Computed values

At the DFT-r2SCAN level, an excess nitrogen atom in a-W2C (mean over sampled cells, zero-point vibrations neglected) (remark: not checked against measurements; a most stable site has a host atom moved to another place, and a lower one may have been missed; the chain of hops may not join up in DFT; for H in metallic glasses such barriers are mostly above the measured ones; a learned potential made the glass) shows a diffusion activation energy of 2.70 eV.

According to DFT-r2SCAN, an excess fluorine atom in a-Ru37Ta37N26 (one cell, migration-limiting saddle on the easiest endless route, neighbours Ta 2.07 Å, Ta 2.12 Å, Ru 2.17 Å, zero-point energy not included) (remark: not checked against measurements; a most stable site has a host atom moved to another place, and a lower one may have been missed; for H in metallic glasses such barriers are mostly above the measured ones; a learned potential made the glass) has a diffusion activation energy of 2.90 eV.

According to RPBE on rescaled r²SCAN geometries, an excess boron atom in a-TaN (in one cell, at the highest saddle of the easiest endless path, with nearby atoms N 2.03, Ta 2.08, Ta 2.13, Ta 2.26, Ta 2.27, Ta 2.28, Ta 2.53 Å away, without zero-point energy) (remark: not checked against measurements; a most stable site has a host atom moved to another place, and a lower one may have been missed; for H in metallic glasses such barriers are mostly above the measured ones; a learned potential made the glass) has a diffusion activation energy of 3.28 eV.

At the DFT-r2SCAN level, an extra Cl atom in amorphous Ta4N (in one cell, at the highest saddle of the easiest endless path, with nearby atoms Ta 2.30, Ta 2.30, Ta 2.41, Ta 2.51, Ta 2.79, Ta 2.80 Å away, without zero-point energy) (remark: not checked against measurements; a most stable site has a host atom moved to another place, and a lower one may have been missed; for H in metallic glasses such barriers are mostly above the measured ones; a learned potential made the glass) shows a diffusion activation energy of 3.72 eV.

According to DFT-r2SCAN, an excess argon atom in a-MoN (in one cell, at the highest saddle of the easiest endless path, with nearby atoms Mo 2.30, N 2.39, N 2.42, Mo 2.50, N 2.51 Å away, without zero-point energy) (remark: not checked against measurements; the glass itself settled at a site, which makes this unsure; a saddle's energy may be too low, if the glass itself settled; a most stable site has a host atom moved to another place, and a lower one may have been missed; for H in metallic glasses such barriers are mostly above the measured ones; a learned potential made the glass) has a diffusion activation energy of 5.06 eV.